1. Ti<sub>2</sub>CoNi (Amm2): DFT-HSE06 (remark: doubtful: it includes the strain energy of another functional's geometry) energy relative to the composition-weighted average of TiCo and TiNi in their Cmcm forms 26.35 meV/atom